First-principles data

Within GFN1-xTB (tight binding), NbMo2TaS8 (space group P-6m2, No. 187) (at 1 GPa) is found to have a density of states within about 0.4 eV of the Fermi level of 0.440 states/eV per atom.

Within PBE+D3(BJ), Mo2V2S5Se3 (space group P3m1, No. 156) is found to have a density of states within about 0.4 eV of the Fermi level of 0.275 states/eV per atom, a spin polarisation near the Fermi level of -17.73 % and a largest spin moment on one atom of 0.770 μB.